When an ordered monolayer of the thiol C11H24S (R-SH → RS* + ½ H2, R = undecyl) on bare Ir(111) (3.93 molecules per nm², 1 per cell) is calculated with BEEF-vdW on rev-vdW-DF2 geometries (remark: this kind of calculation missed its lab check; such changes were mostly too negative), the work function shift ΔΦ on coating is -1.80 eV.

When the band of the antisymmetric Hf-Cl stretch of Cl bonded to Hf (one mode per cell) at the reacting site before the step O-HfCl3* + iPrOH → O-HfCl2(OiPr)* + HCl (earlier: HfCl4 binds at O-H and loses Cl as HCl) on α-cristobalite SiO2(101) with a single-silanol density of 4.9 nm⁻² (slab model with a cell area of 1.6 nm²) is calculated with PBEsol (remark: such values missed their lab check in r2SCAN+rVV10; less sure, as it couples to atoms that were held), the harm. freq. is 348 cm⁻¹.

When the dissociation of adsorbed SiClCH3 into adsorbed SiCH3 and Cl on Mo/Si-terminated tetragonal MoSi2(110) is calculated with RPBE//rev-vdW-DF2, the activation energy (Ea) relative to the adsorbed reactant state is 0.02 eV.

We ran DD-PBE0 on HSE06 geometries on a Cl–Ga defect pair (Cl_C–Ga_Si) in 4H-SiC (4H polytype, charge -1, spin 1/2, on the hexagonal site of C and the hexagonal site of Si, about C1 symmetry, nucleus: Si with 4 C at 1.88 to 1.89 Å and 1 Si at 2.64 Å, 2.64 Å from the atom with the most spin) (remark: the isotropic part lacks core polarization) and found that its isotropic ²⁹Si hyperfine parameter A_iso is -32.3 MHz and its axial component b of the ²⁹Si hyperfine tensor (A∥ = a + 2b) is -1.20 MHz.

When an Al–N defect pair (Al_Ge–N_O) in α-quartz GeO2 (charge +1, C1 symmetry, local vibrational mode: the 2nd highest of 5 found about its light atoms, in a phonon gap) is calculated with r2SCAN (remark: its lab check passed, but had no case like this), the ν_harm(¹⁵N) − ν_harm(¹⁴N) for isotopic substitution of the defect N is -17.9 cm⁻¹.

When the elementary step Ru(1,3-cyclohexadiene)* + O* → Ru(cyclo[CH2CHCHCHCHCH])* + OH* over Ru(10-15) (chd: 1,3-cyclohexadiene) is calculated with harmonic transition-state theory on r2SCAN+rVV10//rev-vdW-DF2 (remark: the same calculation in rev-vdW-DF2 missed its lab check on barriers; an adsorbate's ring lies on the surface, and has nearly left its metal; the barrier may be far too high, as the path may not begin at the reactant's lowest pose), the log10 of the backward rate constant in site⁻¹ s⁻¹ at 300 °C and unit coverages is 0.8.

When an O atom (bonded to 1 In and 3 Ga; to 1 In and 2 Ga without the defect; 3.23 Å from the defect) at an O vacancy holding two H (charge +2; as one H on metal and a hydroxyl; the missing O was bonded to 2 In and 2 Ga; nearest metals Ga at 1.7 Å, In at 2.3 Å, In at 2.4 Å, Ga at 2.6 Å and In at 3.5 Å) in a-In–Ga–Zn–O with cation ratio In:Ga:Zn = 3:2:1 is calculated with LAK on r2SCAN geometries (remark: such values missed their lab check; a learned potential made the glass; the sign means little, as η is near 1), the ¹⁷O quadrupole coupling C_Q (eQV_zz/h) is -1.32 MHz.

We ran HSE06 on Ca on Ga's site next to interstitial H in wurtzite GaN in P63mc (charge +1, spin 1/2, about C1 symmetry, nucleus: N with 4 Ga at 1.92 to 1.96 Å, 2.92 Å from the atom with the most spin) and found that its PAW-sphere p spin population of the atom is 0.049 electrons.

When the Be–vacancy pair (Be_C–V_C) in C in #227 (charge +1, spin 1/2, about Cs symmetry, nucleus: C with 4 C at 1.54 to 1.56 Å, 2.43 Å from the atom with the most spin, mean of 2 alike) is calculated with DD-PBE0 on HSE06 geometries (remark: may not be the lowest state of this charge), the isotropic HFCC for ¹³C is 13.3 MHz, the dipolar part of the ¹³C hyperfine interaction, (A∥ − A_iso)/2 is 2.75 MHz and the net unpaired spin inside the atomic Voronoi polyhedron is 0.020 electrons.

We ran r2SCAN on W diffusion along the Σ5 (310)[001] symmetric tilt grain boundary in bcc Mo (remark: this method missed its lab check) and found that its relative energy of substitutional W, referenced to the most stable W state there is 0.00 eV, its energy of the W–vacancy pair on the Mo lattice sites above the W ground-state configuration there is 2.00 eV and its ΔE of the W interstitial or interstitialcy vs. the most stable W configuration there is 2.15 eV.

When a Zn-on-Y substitution in bixbyite Y2O3 (6-fold O-coordinated Y site, mean distance 2.28 Å, total magnetic moment 2 μB for q = +1 and 1 μB for q = 0) is calculated with HISS (remark: the same atoms are lower as another defect; the host also self-traps holes; from an extrapolated curve; such barriers missed their lab check, and real ones can be far lower), the hole capture barrier Eb (classical, CCD, initial charge state q = 0) is 0.00 eV.

When the reaction S-S + CH3OH → S-OCH3 + H-S of one molecule with one S-S bond in vitreous GeS2 (reacting bond 2.06 Å long, chosen for a low transition-state energy, attacked atom S bonded to 1 S and 1 Ge, leaving atom S bonded to 1 S and 1 Ge, angle 100° to the bond) is calculated with transition-state theory on r2SCAN+rVV10 (remark: not checked against measurements; a learned potential made the glass; other bonds change too; the highest of 2 saddles; a higher saddle may lie on the way; no tunnelling or back reaction), the log10(A/s⁻¹) at 25 °C (ZPE term included in A) is 12.7, the log₁₀ of the elementary-step rate constant in s⁻¹ once the molecule has reached the bond, at 400 °C is -10.3, the log10 of the reaction rate per bond in s⁻¹ at 400 °C, in equilibrium with the gas at 1 bar is -13.3, the log10(A/s⁻¹) at 400 °C (ZPE term included in A) is 11.5, the log₁₀ of the elementary-step rate constant in s⁻¹ once the molecule has reached the bond, at 900 °C is -1.4 and the log10 of the reaction rate per bond in s⁻¹ at 900 °C, in equilibrium with the gas at 1 bar is -6.1.

We ran LDA + Kubo-Greenwood on PBEsol geometries on disorder due to antisite defects in Hf2Si in #140 (long-range order parameter S = 0.74, with 1 fully ordered and 0 fully disordered, static lattice, directionally averaged) (remark: not checked against measurements) and found that its ρ_res is 180 uOhm cm.

We ran r2SCAN on a Si dangling bond (backed by three O) with added O near the interface of SiO2 on Si0.75Ge0.25(110) strained to Si (4.3 Å from interface 2 on the amorphous SiO2 side) (remark: one site in one model; a lower electronic state wasn't relaxed; the site was built around H, so may be tight; a lower structure may be missing; not checked against measurements) and found that its energy gain on capture of a free O atom (positive if bound) without change of the charge state -1 is 7.11 eV.

We ran HSE06 on Mg on Al's site next to Mg on Al's site in alpha-Al2O3 in R-3c (charge +1, spin 3/2, about C1 symmetry, nucleus: O with 4 Al at 1.87 to 2.04 Å, 2.49 Å from the atom with the most spin) (remark: the ground state is unsure) and found that its ¹⁷O HFC principal value Aii (lowest in magnitude) is 2.87 MHz, its ¹⁷O principal hyperfine coupling constant (middle by magnitude) is 2.90 MHz, its oxygen-17 hyperfine interaction tensor eigenvalue farthest from zero is -25.2 MHz and its core-polarisation term of the isotropic ¹⁷O HFCC is 7.80 MHz.

When gaseous AlMe3(thf) (name: trimethyl(tetrahydrofuran)aluminium) is calculated with G0W0@ωB97X-D3(BJ)//ωB97X-D3(BJ) (remark: not checked against measurements), the ionization energy of occupied level 8, counted from the highest, degenerate levels grouped is 13.3 eV, the ionization energy of occupied level 9, counted from the highest, degenerate levels grouped is 13.6 eV, the ionization energy of occupied level 10, counted from the highest, degenerate levels grouped is 14.2 eV, the ionization energy of occupied level 11, counted from the highest, degenerate levels grouped is 15.3 eV, the ionization energy of occupied level 12, counted from the highest, degenerate levels grouped is 16.0 eV and the ionization energy of occupied level 13, counted from the highest, degenerate levels grouped is 16.1 eV.

We ran r2SCAN+rVV10 on the band of the bend of NH bonded to two Si (mixed with the antisymmetric Si-N stretch of NH bonded to two Si; the 2nd highest in wavenumber of 3 such; one mode per cell) at the reacting site after the step N-H* + HfI4 → N-HfI3* + HI on β-Si3N4(0001) functionalized with NH2 at 6.0/nm² and NH at 6.0/nm² (slab model with a cell area of 1.5 nm²) (remark: not checked against measurements; the product may have lower forms) and found that its IR intensity per cell from the dynamic dipole normal to the surface is 21 km/mol.

We ran r2SCAN+rVV10 on r2SCAN geometries on the recoil ejection of F from the surface of F-modified Al(111) (1.2 F nm⁻² added to the bare surface) (PKA: outermost F with 1 F–Al bond to the surface, direction: outward normal, cell: 0.83 nm², temperature: 0 K) (remark: the same calculation in r2SCAN missed its lab check on differences between elements' cohesive energies) and found that its unrelaxed removal energy of neutral F (all atoms fixed) is 5.29 eV.

We ran r2SCAN+rVV10 on perovskite BaZrO3:Zn (1 Zn_Ba per 8 f.u.) (unstressed P1 phase) (remark: not checked against measurements) and found that its effective CN of Zn atoms is 3.9, its maximum Zn displacement from the ideal position is 1.17 Å, its average bond length at the Zr sites is 2.102 Å, its shortest Zr–ligand distance is 2.019 Å, its effective CN of Zr atoms is 5.9 and its maximum Zr displacement from the ideal position is 0.17 Å.

When the etch step *W + *NH2 + HF(g) → *W-F + NH3(g) (HF turning NH2 into NH3; once the site has reacted with 2 HF) on bare tetragonal W2N(001), of the β-Mo2N type (1.46 nm² cell) is calculated with r2SCAN+rVV10 (remark: not checked against measurements; a better way to the gas may need less; a higher saddle may lie on the way; the surface is metastable, as it has a lower form), the max_(i<j) (Ej − Ei) along the reaction path, including desorption is 1.96 eV.

When gaseous Cu(acac)(C2H4) (name: (acetylacetonato)(ethylene)copper) is calculated with G0W0@ωB97X-D3(BJ)//ωB97X-D3(BJ) (remark: not checked against measurements), the ionization energy of occupied level 13, counted from the highest, degenerate levels grouped is 14.2 eV, the ionization energy of occupied level 14, counted from the highest, degenerate levels grouped is 14.7 eV, the ionization energy of occupied level 15, counted from the highest, degenerate levels grouped is 15.0 eV, the ionization energy of occupied level 16, counted from the highest, degenerate levels grouped is 15.1 eV, the ionization energy of occupied level 17, counted from the highest, degenerate levels grouped is 15.8 eV and the ionization energy of occupied level 18, counted from the highest, degenerate levels grouped is 16.0 eV.

We ran LAK on r2SCAN geometries on an O atom (bonded to 1 Ga and 3 Zn; 2.79 Å from the defect) at an O vacancy (charge +2; the missing O was bonded to 2 Ga and 1 Zn; nearest metals Zn at 2.3 Å, Ga at 2.9 Å, Ga at 2.9 Å, Zn at 3.0 Å and Zn at 3.2 Å) in a-GaZnO (Ga:Zn = 1:5) (remark: such values missed their lab check; a learned potential made the glass; includes a lasting rearrangement of the glass) and found that its ¹⁷O quadrupole coupling C_Q (eQV_zz/h) is 2.27 MHz.

When Co on Hf's site in HfZrO4 in Pc (polar orthorhombic phase, Hf and Zr in alternate (001) planes, charge +1, spin 1, about C1 symmetry, nucleus: O with 2 Hf at 2.01 to 2.23 Å and 1 Zr at 2.16 Å, 4.01 Å from the atom with the most spin) is calculated with HSE06 (remark: a lower, rearranged state exists; the ground state is unsure), the ¹⁷O isotropic hyperfine coupling constant is -4.05 MHz, the anisotropic part b of the ¹⁷O hyperfine interaction (A∥ = a_iso + 2b) is -3.63 MHz, the e²qQ/h for ¹⁷O is 1.72 MHz, the asymmetry parameter η is 0.47, the net unpaired spin inside the atomic Voronoi polyhedron is 0.039 electrons and the atomic s spin population ρs (PAW sphere) is 0.001 electrons.

When a Mn-on-Ti substitution in tetragonal SrTiO3 in #140 (charge -1, spin 2, about C1 symmetry, nucleus: Mn with 6 O at 1.92 to 2.10 Å, part of the defect and with the most spin) is calculated with PBEsol on HSE06 geometries (remark: some of the distortion may be the host's own), the net unpaired spin inside the atomic Voronoi polyhedron is 3.437 electrons.